DFT results

Ag3Zn3Sn2 [Pmm2], Al substituting for Sn (site 2 of 2), 1 in 8 by PBE (remark: doubtful) => N(E) within ~0.4 eV of EF 0.289 states/eV per atom
TaWSSe3 [P3m1], Fe substituting for W, 1 in 4 by rVV10 => N(E) within ~0.4 eV of EF 0.514 states/eV per atom, spin polarization P close to the Fermi level 17.72 %, total spin moment ms of the cell 2.006 μB, highest spin moment of any atom 1.892 μB
NbWAl10 [P312], Ta substituting for Nb, 1 in 4 by r2SCAN (remark: doubtful) => N(E) within ~0.4 eV of EF 0.263 states/eV per atom
Ba2ZrRuO6 [P4/mmm, tetragonal], Cs at the Ba position, substituted fraction x = 1/8 by r²SCAN+rVV10 => N(E) within ~0.4 eV of EF 0.194 states/eV per atom, spin polarization P close to the Fermi level -67.56 %, highest spin moment of any atom 1.358 μB
Hf2TiCN2 [I4mm, tetragonal] by PBE => N(E) within ~0.4 eV of EF 0.297 states/eV per atom
B2 IrAl [Pm-3m] by r2SCAN (remark: doubtful) => N(E) within ~0.4 eV of EF 0.234 states/eV per atom
Sn2SiGe3 [P3m1, trigonal], Ga at the Sn position (site 2 of 2), substituted fraction x = 1/8 by PBE => N(E) within ~0.4 eV of EF 0.137 states/eV per atom
LaPt4In [I-4m2], under +1% of biaxial strain in the (001) plane by PBE => N(E) within ~0.4 eV of EF 0.438 states/eV per atom
CuSnO2, Ag substituting for Cu in a sheet, 25% Ag by PBE (remark: doubtful) => N(E) within ~0.4 eV of EF 0.398 states/eV per atom
Ti2NbMoN4 [P-3m1, trigonal], neutral vacancy on the Mo sublattice, 32-site supercell by AM05 => N(E) within ~0.4 eV of EF 0.617 states/eV per atom
Nb2Rh5Cu2Al5 [P4mm, tetragonal] by r2SCAN => N(E) within ~0.4 eV of EF 0.415 states/eV per atom
WP [P63mc], (10-10) surface, 10.4 Å film by WC => N(E) within ~0.4 eV of EF 0.519 states/eV per atom
ZrTaC2 [R-3m, rhombohedral], neutral Ta on the Zr site, 28-site supercell by LDA => N(E) within ~0.4 eV of EF 0.280 states/eV per atom
Sr3Hf2TaO9 [P4/mmm, tetragonal] by PBEsol (remark: doubtful: the average over energy may be far from the value at the Fermi level itself, and can even change the other way) => N(E) within ~0.4 eV of EF 0.141 states/eV per atom
HfTiRuN3 [P3m1, trigonal] by PBEsol => N(E) within ~0.4 eV of EF 0.363 states/eV per atom
CoFe [R-3m, rhombohedral] by r²SCAN+rVV10 (remark: doubtful) => N(E) within ~0.4 eV of EF 0.365 states/eV per atom, spin polarization P close to the Fermi level -26.57 %
ordered Sn0.25Si0.75 [P3m1, trigonal] by PBEsol => N(E) within ~0.4 eV of EF 0.078 states/eV per atom
Re2Al [I4/mmm, tetragonal], Ti at the Re position, substituted fraction x = 1/18 by LAK => N(E) within ~0.4 eV of EF 0.410 states/eV per atom
Li2ScTaS4 [P2/m, monoclinic] by PBE => N(E) within ~0.4 eV of EF 0.338 states/eV per atom
fluorite-type NbH2 [Fm-3m, cubic] by LAK => N(E) within ~0.4 eV of EF 0.353 states/eV per atom
HfZrTi2Si8 [Cm], Sb substituting for Si (site 5 of 6), 1 in 16 by r2SCAN => N(E) within ~0.4 eV of EF 0.317 states/eV per atom
C14 TaCo2 by PBE => N(E) within ~0.4 eV of EF 1.421 states/eV per atom, spin polarization P close to the Fermi level -9.26 %, highest spin moment of any atom 0.712 μB
SnSi3Ge4 [P3m1], As substituting for Ge (site 2 of 4), 1 in 16 by LDA => N(E) within ~0.4 eV of EF 0.140 states/eV per atom
δ-MoN [P6_3mc, hexagonal], Se at the N position (site 2 of 2), x_Se = 12.5% by PBEsol => N(E) within ~0.4 eV of EF 0.431 states/eV per atom
ordered HfSe1.5Te0.5 [P3m1, trigonal] by PBE => N(E) within ~0.4 eV of EF 0.148 states/eV per atom
Ni3S4 [I41/amd] by LDA => N(E) within ~0.4 eV of EF 0.587 states/eV per atom
HfTi2N3 [P-3m1, trigonal], vanadium at the Ti position, substituted fraction x = 1/8 by optB88-vdW => N(E) within ~0.4 eV of EF 0.380 states/eV per atom, spin polarization P close to the Fermi level 1.76 %, total spin moment ms of the cell 0.432 μB, highest spin moment of any atom 0.561 μB
VTaSe4 [P-6m2, hexagonal] by LDA => N(E) within ~0.4 eV of EF 0.665 states/eV per atom, spin polarization P close to the Fermi level -8.41 %, highest spin moment of any atom 0.633 μB
Pt3Fe [P4/mmm, tetragonal], Cu at the Pt position (site 1 of 2), substituted fraction x = 1/24 by PBE => N(E) within ~0.4 eV of EF 0.932 states/eV per atom, total spin moment ms of the cell 0.000 μB, highest spin moment of any atom 3.337 μB
MgSnN2 [P-6m2, hexagonal] by PBE (remark: doubtful) => N(E) within ~0.4 eV of EF 0.059 states/eV per atom
Sc2BC2 [I4/mmm], Zr substituting for Sc, 1 in 10 by r²SCAN+rVV10 => N(E) within ~0.4 eV of EF 0.322 states/eV per atom
Ni [Fm-3m, cubic] by AM05 => N(E) within ~0.4 eV of EF 1.497 states/eV per atom, spin polarization P close to the Fermi level -69.82 %, highest spin moment of any atom 0.685 μB [experimental value: ordered moment = 0.6 μB (fcc, for Ni, 0 K, neutron diffraction)]